DFT results

Compound  Symmetry  Method  Remark  Electron effective mass [m_e]
monoclinic HfRuIBr$_5$  #8  r2SCAN+D3(BJ)  doubtful  1.09
monoclinic WMo$_2$SSe$_5$  #8  BEEF-vdW  doubtful  0.76
MgTeO4  I-4  TASK  -  1.04
rhombohedral CdHfN$_2$  #166  r²SCAN  -  0.42
tetragonal MgIn$_2$Te$_4$  #111  BLYP  -  0.11
rhombohedral RaIn$_2$H$_6$  #160  r2SCAN+SOC  -  0.56
tetragonal MgIn$_2$S$_4$  #111  MS2  -  0.23
orthorhombic SnSiO$_4$  #30  PBEsol  -  0.27
monoclinic LiAg$_2$NbSeS$_3$  #8  optB88-vdW  -  1.27
tetragonal CuAgZnSiS$_4$  #82  r²SCAN  -  0.23
rhombohedral RhScAl$_2$S$_6$  #148  WC  -  1.14
rhombohedral Ag$_2$MgSnCl$_6$  #146  r²SCAN  -  0.85
Au2Al2SeS3  Cm  LDA  doubtful  0.49
cubic Li$_4$HF$_3$  #221  LDA  -  1.29
cubic TiIrBi  #216  WC  -  0.18
cubic Na$_8$Se$_3$S  #221  TPSS  -  0.26